When a C atom (in C8H22HfN3; bonded to 3 H and C; one of 4 alike) of the adsorbed product of the step O-Hf(NEt2)3* + NH3 → O-Hf(NH2)(NEt2)2* + HNEt2 (earlier: Hf(NEt2)4 binds at O-H and loses NEt2 as HNEt2) on (101)-oriented α-cristobalite SiO2 with a single-silanol surface concentration of 4.9 × 10¹⁴ cm⁻² (adsorbed at an areal density of 0.61/nm²) is calculated with r2SCAN ΔSCF on r2SCAN+rVV10 geometries (remark: its lab check passed, but had no case like this; the product may have lower forms), the C 1s XPS peak position on a binding-energy scale zeroed at the adsorbate-free surface's vacuum level and calibrated with one measured line is 289.93 eV.